Q: What does r²SCAN give for orthorhombic Cu4Y3Ge4 in No. 71?
A: The unscreened plasma energy of free electrons is 3.19 eV, the least unscreened plasma energy over polarisations is 2.55 eV, the lowest plasmon is 15.59 eV, the sunlight absorbed by an opaque piece is 51 %, the daylight through a 10 nm film is 26 % and the width of hyperbolic range is 0.00 eV.

Q: What does r²SCAN give for TaNb9 in P4/mmm?
A: The unscreened plasma energy of free electrons is 8.36 eV, the least unscreened plasma energy over polarisations is 7.99 eV, the lowest plasmon is 10.86 eV, the plasmonic quality −ε1/ε2 at 633 nm is 0.11, the sunlight absorbed by an opaque piece is 31 % and the daylight through a 10 nm film is 24 %.

Task: estimate the r²SCAN result for PdAu2Zn7 in P3m1.
Answer: unscreened plasma energy of free electrons 7.30 eV, least unscreened plasma energy over polarisations 6.40 eV, lowest plasmon 10.42 eV, plasmonic quality −ε1/ε2 at 633 nm 2.1, sunlight absorbed by an opaque piece 18 % and daylight through a 10 nm film 33 %

Task: estimate the r²SCAN result for monoclinic In3ZnBa2 in No. 8.
Answer: unscreened plasma energy of free electrons 2.93 eV, least unscreened plasma energy over polarisations 2.69 eV, lowest plasmon 10.25 eV, sunlight absorbed by an opaque piece 45 %, daylight through a 10 nm film 19 % and width of hyperbolic range 0.00 eV

Task: estimate the r²SCAN result for orthorhombic AlNi8Si2 in No. 71.
Answer: unscreened plasma energy of free electrons 3.68 eV, least unscreened plasma energy over polarisations 3.07 eV, lowest plasmon 18.86 eV, plasmonic quality −ε1/ε2 at 633 nm 0.63, sunlight absorbed by an opaque piece 35 % and daylight through a 10 nm film 28 %

Q: What does r²SCAN give for TiBe12 in I4/mmm?
A: The unscreened plasma energy of free electrons is 5.19 eV, the least unscreened plasma energy over polarisations is 4.41 eV, the lowest plasmon is 19.42 eV, the plasmonic quality −ε1/ε2 at 633 nm is 0.04, the sunlight absorbed by an opaque piece is 43 % and the daylight through a 10 nm film is 28 %.

Task: estimate the r²SCAN result for Ca2AgGe2 in C2/m.
Answer: unscreened plasma energy of free electrons 3.17 eV, least unscreened plasma energy over polarisations 2.21 eV, lowest plasmon 13.09 eV, sunlight absorbed by an opaque piece 56 %, daylight through a 10 nm film 28 % and width of hyperbolic range 0.11 eV

Task: estimate the r²SCAN result for SrLa2Ge6 in P6/mmm.
Answer: unscreened plasma energy of free electrons 4.73 eV, least unscreened plasma energy over polarisations 4.07 eV, lowest plasmon 13.51 eV, plasmonic quality −ε1/ε2 at 633 nm 0.47, sunlight absorbed by an opaque piece 39 % and daylight through a 10 nm film 25 %

Q: What does r²SCAN give for rhombohedral Cu2PtBa in No. 160?
A: The unscreened plasma energy of free electrons is 4.78 eV, the least unscreened plasma energy over polarisations is 2.88 eV, the lowest plasmon is 6.52 eV, the plasmonic quality −ε1/ε2 at 633 nm is 0.02, the sunlight absorbed by an opaque piece is 46 % and the daylight through a 10 nm film is 39 %.

Q: What does r²SCAN give for cubic NiMoZr4 in No. 216?
A: The unscreened plasma energy of free electrons is 1.51 eV, the lowest plasmon is 17.98 eV, the plasmonic quality −ε1/ε2 at 633 nm is 0.09, the sunlight absorbed by an opaque piece is 39 %, the daylight through a 10 nm film is 19 % and the mean interband ε2 from 800 to 2500 nm is 51.

Task: estimate the r²SCAN result for Ag5InSn2 in I4/mmm.
Answer: unscreened plasma energy of free electrons 7.18 eV, least unscreened plasma energy over polarisations 7.08 eV, lowest plasmon 10.63 eV, plasmonic quality −ε1/ε2 at 633 nm 1.1, sunlight absorbed by an opaque piece 21 % and daylight through a 10 nm film 21 %

Task: estimate the r²SCAN result for tetragonal AgRh4Ca2Sb3 in No. 115.
Answer: unscreened plasma energy of free electrons 3.57 eV, least unscreened plasma energy over polarisations 3.39 eV, lowest plasmon 14.04 eV, plasmonic quality −ε1/ε2 at 633 nm 0.31, sunlight absorbed by an opaque piece 42 % and daylight through a 10 nm film 34 %

Task: estimate the r²SCAN result for tetragonal Al7CuLa2 in No. 115.
Answer: unscreened plasma energy of free electrons 2.69 eV, least unscreened plasma energy over polarisations 2.39 eV, lowest plasmon 13.56 eV, plasmonic quality −ε1/ε2 at 633 nm 0.14, sunlight absorbed by an opaque piece 37 % and daylight through a 10 nm film 17 %

Q: What does r²SCAN give for monoclinic Sn2In2Sr3 in No. 12?
A: The unscreened plasma energy of free electrons is 2.69 eV, the least unscreened plasma energy over polarisations is 1.86 eV, the lowest plasmon is 10.95 eV, the sunlight absorbed by an opaque piece is 54 %, the daylight through a 10 nm film is 28 % and the width of hyperbolic range is 0.17 eV.

Q: What does r²SCAN give for TiW in Pmmn?
A: The unscreened plasma energy of free electrons is 4.04 eV, the least unscreened plasma energy over polarisations is 3.08 eV, the lowest plasmon is 10.26 eV, the plasmonic quality −ε1/ε2 at 633 nm is 0.00, the sunlight absorbed by an opaque piece is 38 % and the daylight through a 10 nm film is 23 %.

Q: What does r²SCAN give for cubic SnNiCoTi in No. 216?
A: The unscreened plasma energy of free electrons is 1.71 eV, the lowest plasmon is 15.45 eV, the sunlight absorbed by an opaque piece is 49 %, the daylight through a 10 nm film is 27 % and the mean interband ε2 from 800 to 2500 nm is 36.

Q: What does r²SCAN give for tetragonal AuRh4Nb5 in No. 123?
A: The unscreened plasma energy of free electrons is 5.98 eV, the least unscreened plasma energy over polarisations is 5.03 eV, the lowest plasmon is 10.24 eV, the plasmonic quality −ε1/ε2 at 633 nm is 0.11, the sunlight absorbed by an opaque piece is 33 % and the daylight through a 10 nm film is 15 %.

Q: What does r²SCAN give for tetragonal In2AuY in No. 139?
A: The unscreened plasma energy of free electrons is 5.00 eV, the least unscreened plasma energy over polarisations is 4.02 eV, the lowest plasmon is 11.71 eV, the plasmonic quality −ε1/ε2 at 633 nm is 0.86, the sunlight absorbed by an opaque piece is 29 % and the daylight through a 10 nm film is 23 %.

Task: estimate the r²SCAN result for monoclinic Pt5Ge in No. 12.
Answer: unscreened plasma energy of free electrons 4.13 eV, least unscreened plasma energy over polarisations 3.82 eV, plasmonic quality −ε1/ε2 at 633 nm 0.39, sunlight absorbed by an opaque piece 33 %, daylight through a 10 nm film 19 % and mean interband ε2 from 800 to 2500 nm 62

Task: estimate the r²SCAN result for rhombohedral Al6Ag in No. 166.
Answer: unscreened plasma energy of free electrons 8.61 eV, least unscreened plasma energy over polarisations 7.94 eV, lowest plasmon 15.68 eV, plasmonic quality −ε1/ε2 at 633 nm 1.5, sunlight absorbed by an opaque piece 12 % and daylight through a 10 nm film 9 %

Q: What does r²SCAN give for orthorhombic Nb4Ti2Ge5 in No. 72?
A: The unscreened plasma energy of free electrons is 2.57 eV, the least unscreened plasma energy over polarisations is 2.02 eV, the lowest plasmon is 19.41 eV, the sunlight absorbed by an opaque piece is 46 %, the daylight through a 10 nm film is 23 % and the width of hyperbolic range is 0.00 eV.

Q: What does r²SCAN give for tetragonal ZnCu2La3 in No. 123?
A: The unscreened plasma energy of free electrons is 4.60 eV, the least unscreened plasma energy over polarisations is 4.21 eV, the lowest plasmon is 11.58 eV, the plasmonic quality −ε1/ε2 at 633 nm is 0.16, the sunlight absorbed by an opaque piece is 39 % and the daylight through a 10 nm film is 25 %.

Q: What does r²SCAN give for ScIrZn2 in Pmmn?
A: The unscreened plasma energy of free electrons is 4.25 eV, the least unscreened plasma energy over polarisations is 3.99 eV, the lowest plasmon is 14.73 eV, the sunlight absorbed by an opaque piece is 46 %, the daylight through a 10 nm film is 18 % and the width of hyperbolic range is 0.00 eV.

Q: What does r²SCAN give for orthorhombic PtLu in No. 62?
A: The unscreened plasma energy of free electrons is 4.24 eV, the least unscreened plasma energy over polarisations is 3.49 eV, the lowest plasmon is 13.75 eV, the plasmonic quality −ε1/ε2 at 633 nm is 0.01, the sunlight absorbed by an opaque piece is 43 % and the daylight through a 10 nm film is 32 %.

Task: estimate the r²SCAN+rVV10 result for monoclinic CuGeTe4 in No. 12.
Answer: unscreened plasma energy of free electrons 6.79 eV, least unscreened plasma energy over polarisations 5.96 eV, lowest plasmon 17.44 eV, plasmonic quality −ε1/ε2 at 633 nm 2.1, sunlight absorbed by an opaque piece 19 % and daylight through a 10 nm film 29 %

Q: What does r²SCAN give for tetragonal Al2TiSi in No. 139?
A: The unscreened plasma energy of free electrons is 3.79 eV, the least unscreened plasma energy over polarisations is 3.69 eV, the lowest plasmon is 17.81 eV, the sunlight absorbed by an opaque piece is 43 %, the daylight through a 10 nm film is 14 % and the width of hyperbolic range is 0.00 eV.

Task: estimate the r²SCAN result for tetragonal AuAg3Ba in No. 107.
Answer: unscreened plasma energy of free electrons 4.49 eV, least unscreened plasma energy over polarisations 4.07 eV, lowest plasmon 7.63 eV, plasmonic quality −ε1/ε2 at 633 nm 0.74, sunlight absorbed by an opaque piece 36 % and daylight through a 10 nm film 43 %

Task: estimate the r²SCAN result for VW4Si10 in I4/mmm.
Answer: unscreened plasma energy of free electrons 2.73 eV, least unscreened plasma energy over polarisations 2.03 eV, sunlight absorbed by an opaque piece 56 %, daylight through a 10 nm film 24 %, width of hyperbolic range 0.00 eV and mean interband ε2 from 800 to 2500 nm 9.1

Task: estimate the r²SCAN result for hexagonal InPd6Mg in No. 187.
Answer: unscreened plasma energy of free electrons 4.21 eV, least unscreened plasma energy over polarisations 4.16 eV, plasmonic quality −ε1/ε2 at 633 nm 0.40, sunlight absorbed by an opaque piece 36 %, daylight through a 10 nm film 25 % and width of hyperbolic range 0.00 eV

Task: estimate the r²SCAN result for orthorhombic Rh3RuSc4 in No. 47.
Answer: unscreened plasma energy of free electrons 4.81 eV, least unscreened plasma energy over polarisations 4.65 eV, lowest plasmon 11.04 eV, plasmonic quality −ε1/ε2 at 633 nm 0.51, sunlight absorbed by an opaque piece 41 % and daylight through a 10 nm film 43 %

Q: What does r²SCAN give for monoclinic Sn6Au2Ag in No. 12?
A: The unscreened plasma energy of free electrons is 4.22 eV, the least unscreened plasma energy over polarisations is 3.57 eV, the lowest plasmon is 12.64 eV, the plasmonic quality −ε1/ε2 at 633 nm is 0.50, the sunlight absorbed by an opaque piece is 29 % and the daylight through a 10 nm film is 13 %.

Q: What does r²SCAN give for monoclinic Al3Mg2Si2 in No. 12?
A: The unscreened plasma energy of free electrons is 6.49 eV, the least unscreened plasma energy over polarisations is 5.13 eV, the lowest plasmon is 15.47 eV, the plasmonic quality −ε1/ε2 at 633 nm is 0.53, the sunlight absorbed by an opaque piece is 27 % and the daylight through a 10 nm film is 12 %.